At the r²SCAN level, an O vacancy with added N near the interface of amorphous HfO2 on amorphous SiO2 (2.7 Å into the amorphous HfO2 from interface 1) (remark: one site in one model; includes a wider rearrangement of the stack; a lower structure may be missing; not checked against measurements) shows a binding energy of N relative to a free N atom (positive if bound), Fermi level at midgap of amorphous HfO2 of 4.64 eV.
At the HSE06 level, an O vacancy with added N near the interface of amorphous La2O3 on amorphous SiO2 (1.8 Å into the amorphous La2O3 from interface 1) (remark: one site in one model; a nearby site is lower; a lower state of another sort isn't counted; includes a wider rearrangement of the stack; not checked against measurements) shows a N binding energy at fixed charge state q = +1 (free-atom reference, positive = bound) of 4.72 eV.